| Crystal | Case | Theory | Remark | Average effective coordination number of Zn | Average bond length around zinc [angstrom] | Mean Bader charge q_B of zinc [e] | Minimum distance between Zn and the oxygen vacancy [angstrom] | Mean Δ(bond vector) far from dopants [angstrom] |
|---|---|---|---|---|---|---|---|---|
| a free-standing (110) film of 6 cation layers cut from rutile (P42/mnm) SnO2 | 2×1 cell, bare, doped with 1 Zn for Sn and 1 O vacancy per 43 Å² cell, dopants in the middle layers | r2SCAN+rVV10 | not checked against measurements | 5.0 | 2.013 | 1.37 | 2.22 | 0.04 |